First-principles data

In3Ga2AlP6 (space group C222) was studied in evGW0@r2SCAN, where its calculated smallest direct gap equals 2.112 eV.
Within r2SCAN+SOC, BaRa3F8 (space group Pm-3m) is found to have a hole mass (harmonic mean over directions) of 3.399 m_e and an energy of mixing from RaF2 and BaF2 in the Fm-3m structure of 2.251 meV/atom.